We ran r2SCAN on the Σ67 (337)[1-10] symmetric tilt grain boundary in fcc Ir and found that its shortest Ir-Ir distance is 2.49 Å.